{"compound": "α-cristobalite SiO2(101) surface with 4.9 single silanol groups/nm²", "system": "reaction O-AlCl(OH)* + H2O → O-Al(OH)2* + HCl (co-reactant's ligand exchange; following O-H* + AlCl3 → O-AlCl2* + HCl and then O-AlCl2* + H2O → O-AlCl(OH)* + HCl; the grafted Al is bonded to one O and one OH of the surface), 1.63 nm² cell", "method": "transition-state theory on r²SCAN+rVV10", "remark": "this method missed its lab check on barriers; a higher saddle may lie on the way; the products lie above the transition state", "common logarithm of the reaction rate in s⁻¹ per open site under 1 Torr of reactant gas at 200 °C": 1.3, "common logarithm of the reaction rate in s⁻¹ per open site under 1 Torr of reactant gas at 300 °C": 1.3, "common logarithm of the reaction rate in s⁻¹ per open site under 1 Torr of reactant gas at 400 °C": 1.4, "base-10 logarithm of the forward reaction rate constant (s⁻¹) from the adsorbed complex at 100 °C": -0.6, "base-10 logarithm of the forward reaction rate constant (s⁻¹) from the adsorbed complex at 200 °C": 2.2, "base-10 logarithm of the forward reaction rate constant (s⁻¹) from the adsorbed complex at 300 °C": 4.0}
{"compound": "Br/Ge(100)-(2×1) with Br-Ge-Ge-Br dimers", "system": "etch step H(g) → H (on the site's neighbour Ge), with the surface's Ge-Ge parted (the first reaction of H• near the Ge-Ge back bond of (*Ge)2(*GeBr)GeBr), 1.28 nm² cell", "method": "transition-state theory on HSE06-D3(BJ)//r²SCAN+rVV10 with a ωB97M-V cluster correction", "remark": "r2SCAN+rVV10 missed its lab check on barriers; a lower path may exist; another bond may react more easily; semilocal DFT tends to lower or remove radicals' barriers; the saddle may be that of another motion", "log10 of the elementary-step rate per free surface site in s⁻¹ from the gas at p = 1 Torr and T = 25 °C": 4.2, "log10 of the elementary-step rate per free surface site in s⁻¹ from the gas at p = 1 Torr and T = 250 °C": 4.7, "log10 of the elementary-step rate per free surface site in s⁻¹ from the gas at p = 1 Torr and T = 600 °C": 5.0}